DFT results

| compound | case | functional | remark | force on Ga at 8.04 fs (positive back toward the surface) [eV/Å] | force on Ga at 16.53 fs (positive back toward the surface) [eV/Å] | force on Ga at 24.02 fs (positive back toward the surface) [eV/Å] | force on Ga at 34.52 fs (positive back toward the surface) [eV/Å] | force on Ga at 45.02 fs (positive back toward the surface) [eV/Å] | force on Ga at 57.02 fs (positive back toward the surface) [eV/Å] |
|---|---|---|---|---|---|---|---|---|---|
| rearranged form of amorphous InGaZnO4 with OH | recoil ejection of Ga from the surface, kick along the outward normal to the Ga atom, which has 4 Ga-O bonds to the surface and lies 1.74 Å below the highest atom, 1.16 nm² cell at 0 K, one trajectory after a recoil of 16.41 eV | r2SCAN molecular dynamics | a learned potential made the glass | 3.07 | 5.02 | 5.83 | 4.44 | 1.92 | 1.99 |